DFT results

## Al<sub>2</sub>Cu (space group P-3m1), -1.2% (0001) biaxial strain
RPBE results
electronic density of states near the Fermi level (within about 0.2 eV): 0.223 states/eV per atom
Fermi velocity averaged over the Fermi surface: 10.86 10⁵ m/s

## MoTiTe<sub>4</sub> (space group P4/mmm)
r²SCAN results
electronic density of states near the Fermi level (within about 0.2 eV): 0.489 states/eV per atom
degree of spin polarisation around E<sub>F</sub>: 33.40 %
maximum atom-resolved spin moment: 1.856 μ_B

## Ti5C2N3 (space group R-3m)
GGA-PBEsol results
electronic density of states near the Fermi level (within about 0.2 eV): 0.324 states/eV per atom

## TaNiSi<sub>2</sub> (space group I4/mmm), P = 7.5 GPa
LDA results
electronic density of states near the Fermi level (within about 0.2 eV): 0.715 states/eV per atom
Fermi velocity averaged over the Fermi surface: 3.108 10⁵ m/s

## S (space group Pm-3m)
TPSS results
electronic density of states near the Fermi level (within about 0.2 eV): 0.469 states/eV per atom
Fermi velocity averaged over the Fermi surface: 14.79 10⁵ m/s

## CrNbN<sub>2</sub> (space group P4/mmm), uniaxial strain ε = -0.8% along [001]
GGA-PBE results
electronic density of states near the Fermi level (within about 0.2 eV): 0.438 states/eV per atom
Fermi velocity averaged over the Fermi surface: 6.207 10⁵ m/s
degree of spin polarisation around E<sub>F</sub>: -2.84 %
maximum atom-resolved spin moment: 2.260 μ_B

## PdPtSbBi (space group P3m1)
GGA-PBEsol results
electronic density of states near the Fermi level (within about 0.2 eV): 0.553 states/eV per atom
Fermi velocity averaged over the Fermi surface: 7.017 10⁵ m/s

## ilmenite TiFeO3 (space group R-3), +2.4% biaxial strain in the (0001) plane, other dimensions held
GGA-PBE results
electronic density of states near the Fermi level (within about 0.2 eV): 0.482 states/eV per atom
degree of spin polarisation around E<sub>F</sub>: -100 %
maximum atom-resolved spin moment: 3.603 μ_B
strain energy: 15.84 meV atom⁻¹
average in-plane stress (σ<sub>xx</sub> + σ<sub>yy</sub>)/2 (tensile > 0): 9.906 GPa
experiment: unstrained TiFeO3 (R-3): ordered moment 4 μB (for Fe, approximate, neutron diffraction)

## Ag<sub>2</sub>Cl (space group P-3m1)
r2SCAN+rVV10 results
electronic density of states near the Fermi level (within about 0.2 eV): 0.160 states/eV per atom
Fermi velocity averaged over the Fermi surface: 9.015 10⁵ m/s

## Ge2C3 (space group R3m), -2% biaxial strain in the (0001) plane
rVV10 results
electronic density of states near the Fermi level (within about 0.2 eV): 0.152 states/eV per atom
strain energy: 10.24 meV atom⁻¹
average in-plane stress (σ<sub>xx</sub> + σ<sub>yy</sub>)/2 (tensile > 0): -7.728 GPa

## B2 AuZn
r²SCAN results
electronic density of states near the Fermi level (within about 0.2 eV): 0.229 states/eV per atom
Fermi velocity averaged over the Fermi surface: 15.26 10⁵ m/s

## Ag (space group Fm-3m)
LDA results
electronic density of states near the Fermi level (within about 0.2 eV): 0.257 states/eV per atom
Fermi velocity averaged over the Fermi surface: 14.35 10⁵ m/s